compound	space group	system	theory	remark	result
Pt2Te2Se5S3	P1	-	optB88-vdW	-	D(E) averaged from about 0.4 eV below to about 0.4 eV above E_F 0.301 states/eV per atom
TaRhNi4	F-43m	neutral Rh vacancy, 24-atom cell	HSE06	-	D(E) averaged from about 0.4 eV below to about 0.4 eV above E_F 0.594 states/eV per atom
V3Co	#223	Ge dopant on a Co site (Ge_Co), 1-in-8 replacement	optB86b-vdW	-	D(E) averaged from about 0.4 eV below to about 0.4 eV above E_F 1.098 states/eV per atom
V3W4C2N5	#156	-	r²SCAN+SOC	-	D(E) averaged from about 0.4 eV below to about 0.4 eV above E_F 0.292 states/eV per atom
Ru5Rh	#155	neutral C interstitial (C_i), simulation box of 24 atoms	PBEsol	-	D(E) averaged from about 0.4 eV below to about 0.4 eV above E_F 0.865 states/eV per atom
Pt3Se4	#166	neutral N interstitial (N_i), simulation box of 28 atoms	GFN1-xTB (tight binding)	-	D(E) averaged from about 0.4 eV below to about 0.4 eV above E_F 0.434 states/eV per atom
rock-salt indium phosphide	-	Ir dopant on an In site (IrIn), dopant: Ir, 6.25%	MGGAC	-	D(E) averaged from about 0.4 eV below to about 0.4 eV above E_F 0.349 states/eV per atom
D024 TiPt3	-	Rh dopant on a Ti site (RhTi) (site 2 of 2), 1-in-12 replacement	r2SCAN	-	D(E) averaged from about 0.4 eV below to about 0.4 eV above E_F 0.588 states/eV per atom; spin polarisation in the vicinity of the Fermi level -12.90 %
Ti3Sn	#221	-	mTASK	-	D(E) averaged from about 0.4 eV below to about 0.4 eV above E_F 1.069 states/eV per atom
Pt4Cu2Al9	P-1	neutral Cu-on-Pt antisite (next to 8 Al, 1 Cu and 2 Pt), 30-atom cell	HSE03	-	D(E) averaged from about 0.4 eV below to about 0.4 eV above E_F 0.191 states/eV per atom
A15 niobium-tin	#223	Ti dopant on a Nb site (TiNb), 1-in-24 replacement	HSE06	doubtful: the cells may differ in a second way, such as a distortion that only some of them made, so their differences needn't come from the stated change	D(E) averaged from about 0.4 eV below to about 0.4 eV above E_F 0.846 states/eV per atom
ordered Ta0.125Nb0.875	#139	neutral Nb-on-Ta antisite (NbTa), simulation box of 32 atoms	HSE06	-	D(E) averaged from about 0.4 eV below to about 0.4 eV above E_F 1.208 states/eV per atom
ZrNi2Si2	#139	Zn dopant on a Ni site (ZnNi), 1-in-10 replacement	vdW-DF2	-	D(E) averaged from about 0.4 eV below to about 0.4 eV above E_F 0.503 states/eV per atom
Sc2CoAl3	P63/mmc	neutral Sc vacancy, 36-atom cell	r2SCAN	-	D(E) averaged from about 0.4 eV below to about 0.4 eV above E_F 0.620 states/eV per atom
Ti2W2AlC3	#187	N dopant on a C site (NC) (next to 6 Ti), dopant: N, 16.7%	r2SCAN	-	D(E) averaged from about 0.4 eV below to about 0.4 eV above E_F 0.502 states/eV per atom
ordered Si0.5Ge0.25Sn0.25	#160	Bi dopant on a Sn site (BiSn) (site 1 of 2), 1-in-8 replacement	PBEsol	-	D(E) averaged from about 0.4 eV below to about 0.4 eV above E_F 0.184 states/eV per atom
ordered MoVS1.5Se2.5	#6	-	r2SCAN	doubtful: a missing or small moment may come from starting with too little spin, or none	D(E) averaged from about 0.4 eV below to about 0.4 eV above E_F 0.493 states/eV per atom
La2PdCu3Sn4	#21	Al dopant on a Sn site (AlSn) (site 2 of 3), 1-in-12 replacement	PBEsol	-	D(E) averaged from about 0.4 eV below to about 0.4 eV above E_F 0.448 states/eV per atom
Ca2Ir4ZnGa3	#115	-	MS-B86bl	-	D(E) averaged from about 0.4 eV below to about 0.4 eV above E_F 0.406 states/eV per atom
Fe8GaSn5Ge2	#139	-	PBEsol	-	D(E) averaged from about 0.4 eV below to about 0.4 eV above E_F 0.772 states/eV per atom; alloy formation enthalpy from the P4/mmm parent compounds Fe4Ga3Ge and Fe4Sn3Ge 1.724 meV atom⁻¹
Mg4LaZn8	#12	-	r2SCAN	-	D(E) averaged from about 0.4 eV below to about 0.4 eV above E_F 0.271 states/eV per atom
Ti2Si3	#194	Zr dopant on a Ti site (ZrTi), 1-in-16 replacement	AM05	-	D(E) averaged from about 0.4 eV below to about 0.4 eV above E_F 0.558 states/eV per atom
MgLaRh4	F-43m	neutral Rh-on-La antisite, 24-atom cell	LAK	-	D(E) averaged from about 0.4 eV below to about 0.4 eV above E_F 0.854 states/eV per atom
hexagonal pentatitanium trisilicide	-	Sn dopant on a Si site (SnSi), 1-in-12 replacement	r²SCAN+rVV10	-	D(E) averaged from about 0.4 eV below to about 0.4 eV above E_F 0.654 states/eV per atom